- rocksalt MgSe, copper dopant on a magnesium site: r2SCAN, against HSE06's band edges defect's acceptor level, above the valence-band top 1.48 eV, defect's deepest level, from the nearer band edge 1.18 eV
- ordered Cd0.2Zn0.8Te [P3m1], sodium dopant on a zinc site: r2SCAN+rVV10, against HSE06's band edges (remark: with a trapped carrier that spread in a larger cell) defect's acceptor level, above the valence-band top 0.39 eV, defect's deepest level, from the nearer band edge 0.39 eV
- Cu2InAlTe4 [I-4], Mn on In's site: r2SCAN+rVV10, against HSE06's band edges defect's acceptor level, above the valence-band top 0.13 eV, defect's deepest level, from the nearer band edge 0.13 eV
- 14H-SiC [P3m1], interstitial oxygen: r2SCAN, against HSE06's band edges defect's acceptor level, above the valence-band top 2.44 eV, defect's deepest level, from the nearer band edge 0.26 eV
- ordered BeTe0.75Se0.25 [P-4m2], silver dopant on a beryllium site: r2SCAN, against HSE06's band edges defect's acceptor level, above the valence-band top 0.49 eV, defect's deepest level, from the nearer band edge 0.49 eV
- ordered In0.5Al0.5N [Pmc21], cadmium dopant on an aluminum site: r2SCAN, against HSE06's band edges defect's acceptor level, above the valence-band top 0.85 eV, defect's deepest level, from the nearer band edge 0.85 eV
- As1 Mg1 P1 Si1 [I212121], interstitial oxygen: r2SCAN, against HSE06's band edges defect's acceptor level, above the valence-band top 1.42 eV, defect's deepest level, from the nearer band edge 0.47 eV
- cerium hafnium oxide CeHf3O8 [P1], strontium dopant on a cerium site: r2SCAN, against HSE06's band edges defect's acceptor level, above the valence-band top 0.86 eV, defect's deepest level, from the nearer band edge 1.02 eV
- rubidium erbium zinc selenide RbErZnSe3 [Cmcm], magnesium dopant on an erbium site: r2SCAN+rVV10, against HSE06's band edges (remark: 4f levels left out) defect's acceptor level, above the valence-band top 0.68 eV, defect's deepest level, from the nearer band edge 0.68 eV
- Ag2 C2 O6 Zn1 [R-3], boron dopant on a carbon site: r2SCAN, against HSE06's band edges defect's acceptor level, above the valence-band top 1.30 eV, defect's deepest level, from the nearer band edge 1.30 eV
- alpha-HgS, silver dopant on a mercury site: r2SCAN+rVV10, against HSE06's band edges defect's acceptor level, above the valence-band top 0.75 eV, defect's deepest level, from the nearer band edge 0.75 eV, peak of the defect's emission 1.13 eV, defect's classical barrier to capture 0.95 eV
- ordered CdSe0.75S0.25 [Pmn21], arsenic dopant on a selenium site: r2SCAN+rVV10, against HSE06's band edges defect's acceptor level, above the valence-band top 0.78 eV, defect's deepest level, from the nearer band edge 0.78 eV, peak of the defect's emission 0.59 eV, defect's classical barrier to capture 0.25 eV